DFT results

B2GP-PLYP-D3(BJ)//ωB97X-D3(BJ) run on the gas-phase dissociative ionization e⁻ + MoCl2I → MoCl2⁺ + I + 2 e⁻ (remark: not checked against measurements) finished: thermochemical threshold energy at 0 K = 11.33 eV
harmonic transition-state theory on r2SCAN+rVV10//rev-vdW-DF2 run on loss of one H from BHOC(CH3)(CHC(CH3)(O))* to form BOC(CH3)(CHC(CH3)(O))* and H* on rhodium (211) (remark: the same calculation in rev-vdW-DF2 missed its lab check on barriers; a bond is so stretched that an adsorbate may be little more than its pieces; the slab's lower magnetic state isn't used) finished: log10 of the forward rate constant in s⁻¹ (200 °C) = 12.8, log10 of the forward rate constant in s⁻¹ (300 °C) = 12.8, log10 of the forward rate constant in s⁻¹ (400 °C) = 12.8
HSE06 on r2SCAN geometries run on amorphous-phase InGaZnO4, In atom (with a share of the trapped electrons; neighbours O at 2.06, 2.22, 2.23, 2.29 and 2.53 Å; nearest metal In at 2.82 Å; 2.01 Å from the defect) at an O vacancy (charge 0; the missing O was bonded to 3 In and 1 Ga; nearest metals In at 1.9 Å, In at 2.0 Å, In at 2.5 Å, Ga at 2.5 Å and Ga at 2.9 Å) (remark: such values missed their lab check, which had only other elements; a learned potential made the glass) finished: quadrupole coupling C_Q of ¹¹⁵In = 170 MHz, field-gradient asymmetry η = 0.84
r2SCAN+rVV10 run on O-precovered Ru(0001) (0.25 ML, hcp sites, 2×2), surface Ru atom (bonded to 2 H and 9 Ru; 1.2 Å below the adsorbate-free surface's top heavy atom) beside the adsorbed product of the step H2 → H* + H* (H2 dissociates at a bond to H), surface coverage 0.99 nm⁻² (remark: the product may have lower forms) finished: bond length Ru-H = 1.83 Å, shortest bond length Ru-Ru = 2.59 Å, longest bond length Ru-Ru = 2.74 Å
ωB97M-V//ωB97X-D3(BJ) run on gas-phase dissociation Ru(NMe2)2⁻ → Ru(NMe2) + NMe2⁻ (remark: not checked against measurements; a ground state's spin is unsure) finished: dissociation energy at 0 K = 3.30 eV
DFT-r2SCAN run on bixbyite indium oxide, Si replacing In neighboring an interstitial H atom, q = +2, point group C1 finished: bond length H-O (at the defect) = 0.983 Å, distance H···O (to the nearest acceptor that the defect's H faces) = 1.756 Å, mean distance from Si to 4 O neighbours (for the defect's Si) = 1.687 Å, net spin moment = 0 μB
DFT-PBEsol run on otherwise H-passivated Si(001)-(2×1) surface, band of the symmetric Ge-H stretch of GeH3 bonded to Ge (one mode per cell) at the reacting site after the step GeH4(g) → GeH3* + H* (at the two atoms of one dimer (bare Ge and bare Ge)), cell area 2.4 nm² (remark: not checked against measurements; the product may have lower forms; rough, from few k-points) finished: infrared intensity (per cell, summed over both in-plane directions) = 70 km/mol
scalar-relativistic PBE0 run on isolated In⁰–Sb⁰ atom pair, zero of energy at infinitely separated atoms, lowest electronic state obtained (remark: not checked against measurements) finished: interaction energy (2.4 Å apart) = -0.999 eV, interaction energy (2.6 Å apart) = -1.436 eV
r2SCAN+rVV10 run on gaseous 2-butyne, C atom (bonded to 3 H and C; one of 2 alike), molecule in isolation finished: bond length C-H = 1.09 Å, bond length C-C = 1.45 Å
DFT-r2SCAN run on CdTe (F-43m), Se on Te's site at the intrinsic stacking fault on (111), charge 0 (remark: not checked against measurements) finished: segregation energy (on the site nearest the fault plane, negative if bound) = 0.000 eV, segregation energy (on the lowest site near the fault, negative if bound) = -0.001 eV, change in the fault energy per 1% of sites (estimated for a dilute random solution) = -0.1 mJ/m²
PBEsol on HSE06 geometries run on GaN (gallium nitride), Mn replacing Ga, charge -1, spin 5/2, about C3v symmetry, nucleus: Ga with 4 N at 1.91 to 1.97 Å, 3.18 Å from the atom with the most spin, mean of 3 alike finished: quadrupole coupling eQVzz/h of ⁶⁹Ga = -11.4 MHz, net spin on the atom (in its Voronoi cell) = 0.011 electrons
RPBE ΔSCF on r2SCAN+rVV10 geometries run on Mo(110)-(2×1) with 0.5 ML of O in threefold hollow sites, S atom (in C2H5S; bonded to C, and to 3 Mo of the surface) of reacted EtSH (split into C2H5S (on Mo) and H (on Mo)), surface coverage 0.89 nm⁻² (remark: its lab check passed, but had no case like this; other products may be lower) finished: core-level S 2p3/2 binding energy (from the Fermi level, calibrated to one measured line) = 162.31 eV
DFT (LDA) run on wurtzite GaN co-doped with Ca (25% of cation sites) and Hf (25% of cation sites), fully relaxed Ga24Ca12Hf12N48 supercell, one special quasi-random structure (remark: the same calculation in r2SCAN+rVV10 missed its lab check) finished: optical permittivity perpendicular to c = 6.26, optical permittivity along c = 6.45
r2SCAN-D4//ωB97X-D3(BJ) run on gas-phase reaction Ru(tmm)(CO)2 + Si(CH3)(OSiH3)3 → Ru(Si(OSiH3)3)(CH3)(tmm)(CO)2, second reactant: a molecular model of a methyl; surface modeled: a low-k organosilicate; tmm: trimethylenemethane (remark: not checked against measurements) finished: activation enthalpy at 298 K (from separated reactants, singlet path) = 30.3 kJ/mol
r2SCAN-D4/SMD//B3LYP-D4 run on cleavage of the Si–N bond in the silicon nitride model cluster Si(NH2)3-N(SiH3)2 by aqueous OH⁻ in the presence of N(CH3)4⁺, 1 M pre-complexed etchant, +3 explicit H2O, associative route (remark: this method missed its lab check; ωB97M-V's Si-N barriers are far below those from measured etch rates) finished: Gibbs energy barrier at 25 °C (largest rise from the reactants or any minimum reached first) = 55.1 kJ/mol, log10 of the Eyring rate per bond in s⁻¹ (25 °C, 1 mol/L of preassociated etchant) = 3.1
PBE0-D3(BJ) run on gaseous Co(acac)3, acac: acetylacetonato finished: dipole moment = 0.04 D, HOMO energy = -6.29 eV, calculated HOMO-LUMO gap = 5.30 eV, zero-point energy = 899.6 kJ/mol, standard entropy at 298 K = 677 J/(mol K), harmonic wavenumber of the strongest infrared band = 1658 cm-1
RPBE on rescaled rev-vdW-DF2 geometries run on Ti in place of one Si atom in the top plane of the Ru/Si-terminated CsCl-type RuSi(110) surface (remark: the same calculation in rev-vdW-DF2 missed its lab check on pure metals) finished: substitution energy (Ti taken from solid Ti, Si returned to solid Si) = -0.38 eV, segregation energy (from the like site 4.2 Å deep, negative if this site is favored) = 0.48 eV
ωB97M-V/SMD//B3LYP-D4 run on the aqueous cleavage of the Si-N bond of Si(NH2)(OH)2-NH2 (a cluster model of silicon nitride) by water (helped by H3PO4), 3 further explicit waters, etchant at 1 mol/L, associative path (remark: this method missed its lab check) finished: Gibbs energy of the reactant complex relative to the separated reactants (25 °C) = -9.5 kJ/mol, Gibbs energy of the first transition state relative to the separated reactants (Si-O forms, 25 °C) = 2.1 kJ/mol, Gibbs energy of the first intermediate relative to the separated reactants (adduct, 25 °C) = -12.5 kJ/mol, Gibbs energy of the second transition state relative to the separated reactants (H transfer, 25 °C) = -6.5 kJ/mol, Gibbs energy of the second intermediate relative to the separated reactants (adduct, 25 °C) = -12.5 kJ/mol, Gibbs energy of the third transition state relative to the separated reactants (2 H transfers, 25 °C) = -2.4 kJ/mol
HSE06 (partly with r2SCAN force constants) + T-matrix and Boltzmann transport run on alpha-alumina, Cr replacing Al, uncharged, 3 unpaired electrons per defect, mean over crystal directions (remark: the same calculation in r2SCAN missed its lab check; leaves out scattering by the defect's spin or reorientation) finished: lattice thermal conductivity at 300 K (1e17 defects/cm³) = 37.3 W/(m K), lattice thermal conductivity at 300 K (1e18 defects/cm³) = 37.3 W/(m K), lattice thermal conductivity at 300 K (1e19 defects/cm³) = 37.1 W/(m K), lattice thermal conductivity at 300 K (1e20 defects/cm³) = 35.4 W/(m K), lattice thermal conductivity at 300 K (1e21 defects/cm³) = 27.0 W/(m K)
DFT-r2SCAN run on amorphous In-Ga-Zn oxide (In:Ga:Zn = 4:2:3), Zn atom (bonded to 4 O; 2.80 Å from the defect) at interstitial H (charge +1; as a hydroxyl; nearest metals Zn at 2.4 Å, Zn at 2.5 Å, Ga at 2.6 Å, In at 2.7 Å and In at 2.8 Å) (remark: such values missed their lab check; a learned potential made the glass) finished: quadrupole coupling C_Q of ⁶⁷Zn = 13.5 MHz, field-gradient asymmetry η = 0.68
optB88-vdW//rev-vdW-DF2 run on CH3C(CH2)CH2 on Al/Rh-terminated RhAl(110) (remark: the same calculation in rev-vdW-DF2 missed its lab check) finished: formation energy (against CH4(g) and H2(g)) = 2.78 eV
r2SCAN+rVV10 run on (0001)-oriented wurtzite-phase ZnO, surface-hydroxylated to 5.6 bridging OH groups/nm², surface Zn atom (bonded to 4 O; 1.2 Å below the adsorbate-free surface's top heavy atom; one of 2 alike) beside the adsorbed product of the step OH* + aniline → NHPh* + H2O, surface coverage 0.92 nm⁻² (remark: the slab has an unscreened polarization field; the product may have lower forms) finished: shortest bond length Zn-O = 1.96 Å, longest bond length Zn-O = 2.09 Å
PBE0-D3(BJ)/SMD//B3LYP-D4 with no outer waters run on aqueous-phase ligand substitution [Pb(H2O)6]²⁺ + C3H3N2⁻ → [Pb(C3H4N2)(OH)(H2O)2]⁺ + 3 H2O, ligand, in any protonation state: pyrazole (remark: the same calculation in ωB97M-V/SMD missed its lab check; the method's mean absolute error on like measurements is 8.8 log units) finished: log10 of the binding constant at 25 °C = 16.8
ωB97M-V/C-PCM//B3LYP-D4 run on NH3-induced Si–O bond scission in Si(CH3)(OH)2–OSiH3 (low-k OSG cluster model) in water, explicit solvation by 3 further H2O, 1 mol dm⁻³ etchant, by an associative mechanism (remark: this method missed its lab check) finished: Gibbs energy barrier at 25 °C (largest rise from the reactants or any minimum reached first) = 116.9 kJ/mol, log10 of the Eyring rate per bond in s⁻¹ (25 °C, 1 mol/L of etchant) = -7.7
scalar-relativistic PBE0 run on isolated Ag⁰–Te⁰ atom pair, zero of energy at infinitely separated atoms, lowest electronic state obtained (remark: not checked against measurements) finished: interaction energy (1.4 Å apart) = 46.10 eV, interaction energy (1.5 Å apart) = 29.21 eV, interaction energy (1.6 Å apart) = 18.24 eV, interaction energy (1.8 Å apart) = 6.285 eV, interaction energy (2 Å apart) = 1.083 eV, interaction energy (2.2 Å apart) = -1.100 eV
PBE0-D3(BJ)//ωB97X-D3(BJ) run on F⁻ + TiH2F⁺ (rearranged) ion-pair channel of gas-phase TiH2F2 under electron impact (remark: not checked against measurements) finished: thermochemical threshold energy at 0 K = 10.22 eV
r2SCAN on PBEsol geometries run on Al8Mo3 (C2/m, #12), random distribution of Mo on the Al sublattice, Al-site fraction 8%, overall site fraction 6.1/100 finished: density of states at the Fermi level = 0.29 states/(eV atom)
LAK on r2SCAN geometries run on amorphous Ga-Zn oxide (Ga:Zn = 1:2), O atom (bonded to 1 Ga and 3 Zn; 3.16 Å from the defect) at interstitial H (charge -1; as H on metal; nearest metals Zn at 1.6 Å, Zn at 1.8 Å, Zn at 2.8 Å, Zn at 3.2 Å and Ga at 3.3 Å) (remark: such values missed their lab check; a learned potential made the glass; usually not the lowest form at this charge; includes a lasting rearrangement of the glass) finished: quadrupole coupling C_Q of ¹⁷O = 1.62 MHz
r2SCAN+rVV10 run on hydroxylated monoclinic HfO2(-111), with 2.3 terminal OH and 2.3 bridging OH per nm², Hf atom (in C9H24HfN3O3; bonded to 3 N, and to 2 O of the surface) of the adsorbed product of the step O-Hf(NEtMe)3* + O3 → O-Hf(NEtMe)2(NMeCHMe-OOOH)* (earlier: Hf(NEtMe)4 binds at O-H and loses NEtMe as HNEtMe), coverage 0.76 per nm² (remark: the product may have lower forms) finished: shortest bond length Hf-N = 2.07 Å, longest bond length Hf-N = 2.20 Å, shortest bond length Hf-O (to the surface) = 1.90 Å, longest bond length Hf-O (to the surface) = 2.17 Å, height above the adsorbate-free surface's top heavy atom = 0.8 Å
ωB97M-V//ωB97X-D3(BJ) run on gaseous BCl(NH2), name: amidochloroboron finished: B 2p share of the orbital emptied by vertical ionization = 39 %, B 2s share of the orbital emptied by vertical ionization = 28 %, Cl 3p share of the orbital emptied by vertical ionization = 16 %, H 1s share of the orbital emptied by vertical ionization = 6 %, share of the orbital emptied by vertical ionization that lies outside the free atoms' occupied shells = 9 %, root-mean-square radius of the orbital emptied by vertical ionization = 1.5 Å
PBE0-D3(BJ)//ωB97X-D3(BJ) run on gas-phase dissociative electron attachment e⁻ + Se(SiMe3)F → SeF⁻ + SiMe3 (remark: not checked against measurements) finished: thermochemical threshold energy at 0 K = 1.13 eV
DFT-r2SCAN run on Cu (copper) (Fm-3m, #225), interstitial H paired with Ti substituting for Cu, 108 atoms in the defect-free supercell (remark: not checked against measurements; only an order of magnitude, with no vibrational entropy) finished: log10 of the equilibrium pairing constant (the pairs' concentration over the product of the lone atoms', all per host atom, in dilute solution at 100 °C) = 2.4, log10 of the equilibrium pairing constant (the pairs' concentration over the product of the lone atoms', all per host atom, in dilute solution at 400 °C) = 1.9